Computed values

With r2SCAN+D3(BJ)-ATM, we obtain for ScZn2 (P6/mmm) a volume of 16.9 Å³/atom.
Calculations on TaW₂MoN₄ (Amm2, no. 38) with DFT (r2SCAN) yield a volume of 10.3 Å³/atom.